Ag$_{2}$MnSnS$_{4}$ in I$\bar{4}$2m, no. 121, aluminum on the tin site ($\mathrm{Al_{Sn}}$), 1/4 substitution / r²SCAN / substitution energy: -1.52 eV
RuB in P6$_{3}$/mmc, no. 194, (10$\bar{1}$0) surface plane, film 9.8 angstroms in thickness / r²SCAN / density of states within about 0.2 eV of the Fermi level: 0.355 states/eV per atom
TaPd$_{2}$Cu in P4/mmm, no. 123, (110) surface plane, film 8.0 angstroms in thickness / r²SCAN / mean distance to the nearest neighbour: 2.630 Å / distance between the film's outermost nuclei: 6.060 Å / shortest distance between two atoms: 2.582 Å
PtPd$_{2}$Te$_{6}$ in R$\bar{3}$, no. 148, (10$\bar{1}$1) surface plane, film 11.3 angstroms in thickness / r²SCAN / mean distance to the nearest neighbour: 2.631 Å / distance between the film's outermost nuclei: 10.01 Å / shortest distance between two atoms: 2.586 Å
Li2MgSi in F-43m, Pb substituting for Li (next to 4 Li and 4 Si), 1 in 32 / TASK (remark: doubtful) / net spin moment of the cell: 0.238 μB / largest spin moment on one atom: 0.024 μB
LaScHfPt$_{2}$ in F222, no. 22 / PET-OMat-S (machine-learned potential) / shear modulus (Hill average): 23.41 GPa / Young's modulus (Hill average): 65.31 GPa / elastic constant C11: 151.2 GPa / elastic constant C12: 78.23 GPa / elastic constant C13: 87.77 GPa / elastic constant C33: 124.0 GPa
YIrGe in Pnma, no. 62, (010) surface plane, film 8.5 angstroms in thickness / DFT-LDA (remark: doubtful: it includes the strain energy of another functional's geometry) / surface energy: 1.74 J/m2
BaAgF$_{5}$ in P$\bar{1}$, no. 2 / r²SCAN / lattice constant a: 4.355 Å / lattice constant b: 6.838 Å / lattice constant c: 7.682 Å
AlB2-type ScB$_{2}$, nitrogen on the boron site ($\mathrm{N_{B}}$), 1/16 substitution / r²SCAN+D3(BJ)-ATM / density of states within about 0.4 eV of the Fermi level: 0.258 states/eV per atom
CoSi in P2$_{1}$/c, no. 14 / r²SCAN / shortest distance between two atoms: 2.281 Å
TaW$_{5}$Mo$_{3}$ in P$\bar{1}$, no. 2, neutral molybdenum vacancy ($\mathrm{V_{Mo}}$) (site 1 of 4), supercell size: 36 atoms, reference: pure elements / HSE (remark: doubtful: it includes the strain energy of another functional's geometry) / formation energy: 4.72 eV
Tl$_{2}$Cu$_{2}$ZrS$_{4}$ in C2/m, no. 12 / HSE / lattice constant a: 13.92 Å / lattice constant b: 3.801 Å / lattice constant c: 7.727 Å / density: 6.484 g/cm³ / mean distance to the nearest neighbour: 2.531 Å / β of the conventional cell: 108.9 °
HfTi5Zr2O2 in I4/mmm / LAK / density of states within about 0.4 eV of the Fermi level: 0.748 states/eV per atom
NaAlP$_{2}$S$_{6}$ in Fdd2, no. 43, neutral sulfur vacancy ($\mathrm{V_{S}}$) (site 1 of 3), supercell of 40 atoms / B3PW91 / calculated widest gap near the Fermi level: 4.052 eV / calculated gap between filled and empty levels: 4.052 eV
BiSbS$_{2}$I$_{2}$ in Pmn2$_{1}$, no. 31, freestanding sheet, 1 monolayer / r²SCAN+D3(BJ) / cleavage energy: 0.38 J/m2
Ca2RuZn3 in R-3m, neutral H interstitial, 24-atom cell, from the pure elements / r²SCAN / formation energy: -0.30 eV
Hf$_{5}$In$_{2}$ in C2/m, no. 12, (100) surface plane, film 6.3 angstroms in thickness / HSE (remark: doubtful: it includes the strain energy of another functional's geometry) / surface energy: 1.86 J/m2
K$_{2}$TlInO$_{4}$ in P2/m, no. 10, tin on the indium site ($\mathrm{Sn_{In}}$), 1/4 substitution / TM (remark: doubtful: it includes the strain energy of another functional's geometry) / substitution energy: -0.10 eV
SrAuBi in F-43m, neutral Sr vacancy, 24-atom cell / AM05 / density of states within about 0.4 eV of the Fermi level: 0.413 states/eV per atom
MgZn3S2Te2 in Pm, As substituting for Te (next to 2 Mg and 2 Zn), 12.5% As / B3PW91 (remark: doubtful) / calculated widest gap near the Fermi level: 1.005 eV / net spin moment of the cell: 0.500 μB / largest spin moment on one atom: 0.171 μB
PtPdIn in C2/m, no. 12, (010) surface plane, film 6.2 angstroms in thickness / BLYP / density of states within about 0.2 eV of the Fermi level: 0.460 states/eV per atom
half-Heusler TiRhSb, (110) surface plane, film 8.6 angstroms in thickness / BEEF-vdW / ionization energy: 4.44 eV
TiPt$_{2}$S$_{2}$Se$_{4}$ in P$\bar{3}$m1, no. 164, neutral platinum-on-titanium antisite ($\mathrm{Pt_{Ti}}$), supercell of 36 atoms / BEEF-vdW (remark: doubtful: it relaxed to a cell whose proportions differ from the given one's by over 8%) / density of states within about 0.4 eV of the Fermi level: 0.369 states/eV per atom
As$_{3}$Se$_{2}$SCl$_{3}$ in R3, no. 146 / TASK / mean electron effective mass: 0.42 m_e